Simulation summary

TiRhPdGa [I-4m2], Pb substituting for Ga, 1 in 8 / optB86b-vdW (remark: doubtful: it includes the strain energy of another functional's geometry) / substitution energy E_sub 1.81 eV
KH2N [P21212], Rb substituting for K, 1 in 16 / r2SCAN+D3(BJ) (remark: doubtful: the cells may differ in a second way, such as a distortion that only some of them made, so their differences needn't come from the stated change) / calculated largest eigenvalue gap in the neighborhood of the Fermi level 3.066 eV / calculated occupied-unoccupied gap 3.066 eV
Ca₂C₂At [C2/c], (010)-oriented surface, d_slab = 8.5 Å / PBEsol / work function φ 2.40 eV
Mo₅VTi₂ [I4/mmm], Ta_V center, 1/4 substitution / BLYP / electronic DOS in a window of about ±0.4 eV centered on the Fermi energy 1.005 states/eV per atom
Pt₂SrBaTe₂ [Imm2] / SOGGA / ΔE_f -1.06 eV atom⁻¹
Al₂HfMg [P4/mmm], Ag_Mg center, 1/8 substitution / HSE06 / electronic DOS in a window of about ±0.4 eV centered on the Fermi energy 0.251 states/eV per atom
In₃Au₂Sb [P-4m2], Pb_In center (site 3 of 3), 8.33% Pb-doped / r2SCAN / a-axis lattice constant 4.718 Å / c 6.682 Å / avg. dopant–NN distance (4 neighbors) 2.956 Å / change in cell volume per atom 1.267 %
tetragonal scheelite VBiO₄, Re_V center, 1/4 substitution / PBEsol (remark: doubtful) / total spin moment m_s of the cell 0.391 μ_B / maximum local spin moment 0.106 μ_B
FeNaCs₂Br₆ [I4/mmm] / PBEsol (remark: not the ground state) / maximum local spin moment 3.839 μ_B
hexagonal TiB₂, Rh_Ti center, 1/8 substitution / r2SCAN / a-axis lattice constant 3.034 Å / c 3.224 Å / avg. dopant–NN distance (12 neighbors) 2.411 Å / change in cell volume per atom 0.332 %
Ca2Ta2O7 [C2/m] / HSE12+SOC / calculated VBM–CBM gap 6.77 eV
Sc₃Y₄ [I4/mmm], (110)-oriented surface, d_slab = 12.1 Å / HSE06 / work function φ 2.71 eV